First-principles data

ZnIr₂Se₄ (I4₁/amd, No. 141), Sb dopant on a Se site (Sb_Se), 1 in every 16 substituted by AM05 -> theoretical widest gap near the Fermi level 0.233 eV, theoretical gap between filled and empty levels 0.000 eV